First-principles data

| compound | space group | theory | remark | result |
|---|---|---|---|---|
| HfZr2TiN4 | P2/m | DFT-r2SCAN | - | volume per atom 11 Å^3/atom |
| beta-Sn3N4 | P6_3/m | DFT-PBE | doubtful: it includes the strain energy of another functional's geometry | energy per atom referenced to the P31c structure -1.71 meV per atom |